Computed values

Hf₄CuGe (I422) was studied in r²SCAN, where its states at Fermi level with spin-orbit coupling equals 1.13 per eV per atom.